Computed values

Crystal	System	Theory	Remark	Result
In(CH3)Cl2 + HCl → InCl3 + CH4 protolysis transition state in the gas phase	singlet path	ωB97X-D3(BJ)	-	magnitude of ν_imag 1236 cm-1; sum of Hirshfeld charges on the atoms of the first reactant 0.03 e
transition state of the gas-phase protolysis Ni(CH2CHCH2)Cp + PH3 → Ni(PH2)Cp + CH3CHCH2	triplet path	ωB97X-D3(BJ)	-	magnitude of ν_imag 1356 cm-1; sum of Hirshfeld charges on the atoms of the first reactant -0.03 e; Nα − Nβ on the first reactant fragment 1.81
transition state of the gas-phase ligand exchange NiCl2 + SiH3N(CH3)2 → Ni(N(CH3)2)Cl + SiH3Cl	triplet path	ωB97X-D3(BJ)	-	magnitude of ν_imag 153 cm-1; sum of Hirshfeld charges on the atoms of the first reactant -0.04 e; Nα − Nβ on the first reactant fragment 1.74
gas-phase ligand-exchange TS for MoH(O)2Br + AlH3 → MoH2(O)2 + AlH2Br	singlet path, step 1 of 2	ωB97X-D3(BJ)	-	magnitude of ν_imag 246 cm-1; r(Mo–Al) for the extra bond linking the two reactants 2.75 Å; Mayer bond order of the additional Mo–Al bond between the two reactants 0.24; r(O–Al) for the extra bond linking the two reactants 1.87 Å; Mayer bond order of the additional O–Al bond between the two reactants 0.70; sum of Hirshfeld charges on the atoms of the first reactant -0.07 e
transition state in the aqueous cleavage of the Y-O bond of Y(OH)2(H2O)-OSi(OH)3 (a cluster model of a silicate of Y) by water	3 further explicit waters, in pure water, hydrolysis; at this point: Y-O breaks	B3LYP-D4/C-PCM	-	magnitude of the imaginary frequency ν‡ 93 cm-1
gas-phase transition state leading from IrCl(CO)3 and CH3OH to the oxidative-addition product IrH(CH3O)Cl(CO)3	singlet path	ωB97X-D3(BJ)	-	magnitude of ν_imag 1397 cm-1; sum of Hirshfeld charges on the atoms of the first reactant 0.08 e
transition state for formation of Sn(SiCl3)Cl and HCl from SnCl2 and SiHCl3 by homogeneous vapor-phase silylation	singlet path	ωB97X-D3(BJ)	-	magnitude of ν_imag 891 cm-1; r(Sn–H) for the extra bond linking the two reactants 2.18 Å; Mayer bond order of the additional Sn–H bond between the two reactants 0.12; sum of Hirshfeld charges on the atoms of the first reactant 0.04 e
gas-phase transition state leading from RhCl(PF3) and PH3 to the oxidative-addition product RhH(PH2)Cl(PF3)	triplet path	ωB97X-D3(BJ)	-	magnitude of ν_imag 290 cm-1; sum of Hirshfeld charges on the atoms of the first reactant -0.09 e; Nα − Nβ on the first reactant fragment 1.31
transition state of the gas-phase protolysis Ti(N(CH3)2)2Cl2 + N2H4 → Ti(N(CH3)2)(NH2NH)Cl2 + HN(CH3)2	singlet path	ωB97X-D3(BJ)	-	magnitude of ν_imag 1254 cm-1; sum of Hirshfeld charges on the atoms of the first reactant -0.20 e
transition state of the gas-phase silylation Pt(acac)2 + SiHCl3 → Pt(SiCl3)(acac) + Hacac	singlet path, step 1 of 2; Hacac: acetylacetone (enol), acac: acetylacetonate	ωB97X-D3(BJ)	-	magnitude of ν_imag 242 cm-1; r(Pt–H) for the extra bond linking the two reactants 1.88 Å; Mayer bond order of the additional Pt–H bond between the two reactants 0.22; sum of Hirshfeld charges on the atoms of the first reactant 0.15 e
transition state for formation of GeCl3SiCl3 and SiCl4 from GeCl4 and Si2Cl6 by homogeneous vapor-phase silylation	singlet path	ωB97X-D3(BJ)	-	magnitude of ν_imag 199 cm-1; sum of Hirshfeld charges on the atoms of the first reactant 0.26 e
transition state of the gas-phase abstraction Ti(CH3CH(CH3)O)4 + H → Ti(CH3CH(CH3)O)3(CH3C(CH3)O) + H2	doublet path	ωB97X-D3(BJ)	-	magnitude of ν_imag 854 cm-1; sum of Hirshfeld charges on the atoms of the first reactant 0.03 e; Nα − Nβ on the first reactant fragment 0.46
SiF3NH2 + NH3 → SiF2(NH2)2 + HF protolysis transition state in the gas phase	singlet path	ωB97X-D3(BJ)	-	magnitude of ν_imag 716 cm-1; sum of Hirshfeld charges on the atoms of the first reactant -0.23 e
the transition state of the gas-phase protolysis Pt(CH3)2(cod) + CH3SH → Pt(CH3S)(CH3)(cod) + CH4	singlet path; cod: 1,5-cyclooctadiene	ωB97X-D3(BJ)	-	magnitude of ν_imag 1285 cm-1; r(Pt–H) for the extra bond linking the two reactants 1.86 Å; Mayer bond order of the additional Pt–H bond between the two reactants 0.18; sum of Hirshfeld charges on the atoms of the first reactant 0.14 e
the transition state of the gas-phase reaction Hf(CH3)2Cp2 + Si(NH2)4 → Hf(CH3)2(NH2)Cp + Si(NH2)3(cyclo[CHCHCHCHCH])	singlet path; second reactant: a molecular model of an amino group; surface modeled: silicon nitride	ωB97X-D3(BJ)	another of the model's groups binds in the highest saddle, which may lie too low	magnitude of ν_imag 124 cm-1; r(Hf–N) for the extra bond linking the two reactants 2.35 Å; Mayer bond order of the additional Hf–N bond between the two reactants 0.44; sum of Hirshfeld charges on the atoms of the first reactant -0.16 e
the transition state of the gas-phase oxidative addition IrH(PF3)3 + NH3 → IrH2(NH2)(PF3)3	triplet path	ωB97X-D3(BJ)	-	magnitude of ν_imag 1372 cm-1; sum of Hirshfeld charges on the atoms of the first reactant -0.08 e; Nα − Nβ on the first reactant fragment 1.43
the transition state of the gas-phase insertion SiH2I2 + SiHCl → SiH2ClSiHI2	singlet path	ωB97X-D3(BJ)	-	magnitude of ν_imag 318 cm-1; sum of Hirshfeld charges on the atoms of the first reactant 0.06 e
the transition state of the gas-phase ligand exchange TiBr4 + TiCl4 → TiBr3Cl + TiBrCl3	singlet path, step 2 of 2	ωB97X-D3(BJ)	-	magnitude of ν_imag 51 cm-1; sum of Hirshfeld charges on the atoms of the first reactant 0.03 e
gas-phase transition state leading from IrCl(CO)3 and HI to the oxidative-addition product IrHClI(CO)3	singlet path	ωB97X-D3(BJ)	-	magnitude of ν_imag 116 cm-1; sum of Hirshfeld charges on the atoms of the first reactant 0.10 e
Sn(CH3O)3(CH3) + CH3OH → Sn(CH3O)4 + CH4 protolysis transition state in the gas phase	singlet path	ωB97X-D3(BJ)	-	magnitude of ν_imag 1445 cm-1; sum of Hirshfeld charges on the atoms of the first reactant -0.02 e
transition state of the gas-phase ligand exchange Co(acac)2 + SiCl4 → Co(acac)Cl + SiCl3OC(CH3)(CHC(CH3)(O))	quartet path, step 1 of 2; acac: acetylacetonate	ωB97X-D3(BJ)	-	magnitude of ν_imag 99 cm-1; sum of Hirshfeld charges on the atoms of the first reactant -0.03 e; Nα − Nβ on the first reactant fragment 2.96
transition state of the gas-phase silylation Pt(CH3)2(cod) + Si2Cl6 → Pt(SiCl3)(CH3)(cod) + SiCl3CH3	singlet path, step 1 of 2; cod: 1,5-cyclooctadiene	ωB97X-D3(BJ)	-	magnitude of ν_imag 79 cm-1; r(Pt–Si) for the extra bond linking the two reactants 3.09 Å; Mayer bond order of the additional Pt–Si bond between the two reactants 0.15; sum of Hirshfeld charges on the atoms of the first reactant 0.38 e
transition state of the gas-phase protolysis TiCpCl3 + HI → TiCpCl2I + HCl	singlet path	ωB97X-D3(BJ)	-	magnitude of ν_imag 394 cm-1; sum of Hirshfeld charges on the atoms of the first reactant -0.03 e
second TS in the aqueous In-O bond-breaking reaction between HF and the In(OH)2(H2O)-OIn(OH)2(H2O) cluster model of In2O3	3 further explicit waters, etchant at 1 mol/L, a path on which the metal first binds the new group; at this point: In-O breaks	B3LYP-D4/C-PCM	-	magnitude of the imaginary frequency ν‡ 90 cm-1